First-principles data

rev-vdW-DF2 run on lead(IV) sulfide (No. 205) (remark: doubtful: it includes the strain energy of another functional's geometry) finished: formation energy = -0.42 eV per atom
hybrid DFT (HSE06) run on LuLi5F8 (No. 119) finished: formation energy = -3.35 eV per atom
DFT (r2SCAN) run on GaAl3N2Sb2 (No. 156) finished: formation energy = -0.28 eV per atom
SevenNet-0 (machine-learned potential) run on Sc2RuIr (No. 123) finished: formation energy = -0.86 eV per atom
r2SCAN+D3(BJ)-ATM run on Zn3Al3Sb2AsSe3 (Cm) finished: formation energy = -0.58 eV per atom
DFT (LDA) run on Mg4CuGa (I422) finished: formation energy = -0.12 eV per atom
DFT-PBEsol run on LuZr3 (No. 187) finished: formation energy = 0.02 eV per atom
hybrid DFT (HSE06) run on Cd3Hg3Se2S4 (No. 8) finished: formation energy = -0.51 eV per atom
DFT (LDA) run on Ba2TaSnO6 (No. 225) finished: formation energy = -2.96 eV per atom
rMS-RPBEl run on Ti3VC3N (No. 160) (remark: doubtful: it includes the strain energy of another functional's geometry) finished: formation energy = -1.00 eV per atom
hybrid DFT (HSE06) run on dihafnium nitride (No. 166) (remark: doubtful: it includes the strain energy of another functional's geometry) finished: formation energy = -1.18 eV per atom
PET-OMat-S (machine-learned potential) run on Ba3La (Cmmm) finished: formation energy = 0.13 eV per atom
PET-OMat-S+D3(BJ) (machine-learned potential) run on HgZn4S3Te2 (No. 44) finished: formation energy = -0.52 eV per atom
DFT (r2SCAN) run on BaMg3 (No. 194) finished: formation energy = 0.03 eV per atom
PET-MAD-S 1.6+D3(BJ) (machine-learned potential) run on Zn4SeS3F4 (No. 1) finished: formation energy = -1.50 eV per atom
hybrid DFT (HSE06) run on Cs2BiOF5 (No. 107) finished: formation energy = -2.20 eV per atom